Computed values

We ran vdW-DF2 on Nb2PdS3Se3 (Cm) (+0.8% strain applied along the [010] axis) and found that its density of states within about 0.2 eV of the Fermi level is 0.174 states/eV per atom, its energy relative to the unstrained cell is 0.642 meV/atom and its uniaxial stress, positive in tension is 0.953 GPa.
When SnGe2Se3 (P4/mmm) is calculated with r²SCAN, the volume is 24 Å³ per atom.
When half-Heusler NiHfSi is calculated with r²SCAN, the mean electron mass is 0.64 electron masses.
We ran PBE+D3(BJ) on alpha-lead monoxide (P4/nmm) and found that its energy of formation is -1.1 eV per atom. As measured, it has a formation enthalpy of -219 kJ/mol (litharge, 298 K).
We ran SevenNet-l3i5 (machine-learned potential) on HfZr2N3 (Immm) and found that its energy of formation is -1.7 eV per atom.
When Mg3B2Se6 (Pnnm) is calculated with MACE-MPA-0 (machine-learned potential) (remark: without LO-TO splitting), the top optical phonon is 678 cm⁻¹.
We ran LDA on ordered Ga0.75In0.25N (Pm-3m) and found that its density is 7.806 g/cm³, its mean distance to the nearest neighbour is 2.162 Å, its lattice constant a is 4.324 Å and its mean distance from the Ga site to its 6 nearest neighbours is 2.162 Å.
When NiPdGe2 (Pmn2_1) (+1% strain applied along the [001] axis) is calculated with MACE-MPA-0 (machine-learned potential), the energy relative to the unstrained cell is 0.373 meV/atom and the uniaxial stress, positive in tension is 0.795 GPa.
When CoMnF4 (Cmm2) (-1.6% strain applied along the [010] axis) is calculated with PBE, the net moment is 0.0 μB per atom.
When ordered GaSe0.5S0.5 (R3m) is calculated with PBE+D3(BJ), the lattice constant a is 3.696 Å, the lattice constant c is 23.50 Å, the density is 4.488 g/cm³ and the mean distance to the nearest neighbour is 2.419 Å.
When ReSnSe4 (P2/m) (under an applied pressure of 0.5 GPa) is calculated with PBE, the density of states within about 0.2 eV of the Fermi level is 0.653 states/eV per atom and the largest spin moment on one atom is 0.000 μB.
When ordered PbHgSe0.5Te1.5 (Pm) is calculated with LDA, the calculated smallest direct gap is 0.278 eV.
When a two-dimensional crystal of diindium tritelluride (In2Te3) is calculated with PBE+D3, the electron affinity is 4.1 eV.
We ran PBEsol on rock-salt strontium telluride (Fm-3m) and found that its shear modulus (Hill average) is 22.04 GPa, its Young's modulus (Hill average) is 54.94 GPa, its elastic constant C11 is 87.51 GPa, its elastic constant C12 is 10.45 GPa and its elastic constant C44 is 14.89 GPa.
We ran r²SCAN on TiW (Cmmm) (-3% uniaxial strain along [010]) and found that its lowest optical phonon at the zone centre (negative if imaginary) is 151.5 cm⁻¹.
When TiSnPb2O6 (Fm-3m) is calculated with r²SCAN, the hole mass (harmonic mean over directions) is 0.847 m_e.